DFT results

A 2D sheet of ZrNa2Cl6 (R-3, no. 148) (1L) was studied in HSE06+D3(BJ), where its theoretical lowest direct bandgap equals 5.219 eV.

the Al3PtTi2(100) surface (Cmmm, no. 65) (thickness t = 9.5 Å) was studied in DFT-r2SCAN, where its DOS within ~0.2 eV of EF equals 0.598 states/eV per atom.